amorphous indium zinc oxide with an atomic In:Zn ratio of 1:2, O atom (of a hydroxyl; neighbours In at 2.12 Å (which has 6 O), In at 2.14 Å (6 O); H at 0.978 Å; 0.98 Å from the defect) at interstitial H (charge +1; as a hydroxyl; nearest metals Zn at 2.3 Å, In at 2.5 Å, In at 2.6 Å, In at 2.8 Å and In at 2.9 Å), 1 eV broadening, energy scale calibrated to ZnO's measured peak by LAK with a full core hole on r2SCAN geometries (remark: not checked against measurements; a learned potential made the glass) => X-ray absorption cross-section σ at O K-edge peak 1 of 4 0.68 Mb, maximum cross-section σ_max of O K-edge absorption peak 2 of 4 1.01 Mb, σ_peak (O K-edge XAS, peak 3 of 4) 0.98 Mb, σ_peak (O K-edge, peak 4 of 4) 0.99 Mb
reaction Al(CH3CH(CH2)CH3)3I* + Cu* → Al(CH3CH(CH2)CH3)2I* + Cu(CH3CH(CH2)CH3)* on Al/Cu-terminated η2-CuAl(001) (axes b < c < a) by RPBE//rev-vdW-DF2 (remark: this method puts whole depositions too far uphill) => Δ_rE for separately adsorbed species -0.63 eV
amorphous 1:4:1 indium-gallium-zinc oxide, In atom (with a share of the trapped electrons; neighbours O at 2.12, 2.20, 2.34 and 2.50 Å; nearest metal Ga at 2.67 Å; 1.83 Å from the defect) at an O vacancy holding one H (charge -1; as H on metal; the missing O was bonded to 1 In, 1 Ga and 1 Zn; nearest metals Ga at 1.5 Å, In at 1.8 Å, Zn at 2.3 Å, In at 3.4 Å and Ga at 3.6 Å) by r2SCAN ΔSCF (remark: not checked against measurements; a learned potential made the glass; metals trap two of the electrons, and in HSE06 such forms are almost never as stable as charge +1; without the cell's charged background, about 0.2 eV higher per unit of positive charge) => In 3d core-level shift (CLS) from the mean In binding energy in the pristine film -0.42 eV
amorphous SiO2 with 4.1 OH per nm², reaction O-H* + O-Al(NMe2)2* → (O)2Al(NMe2)* + HNMe2 (later ligand exchange; following O-H* + Al(NMe2)3 → O-Al(NMe2)2* + HNMe2; the grafted Al is bonded to one O and one OH of the surface), 1.45 nm² cell by rev-vdW-DF2//r2SCAN+rVV10 (remark: r2SCAN+rVV10 missed its lab check on barriers; may be largely strain; one patch of a glass that a learned potential made; the path ends above the lowest product, and the step's own rise may be far lower) => maximum rise in energy from any state to a later one on the full reaction and desorption profile 1.69 eV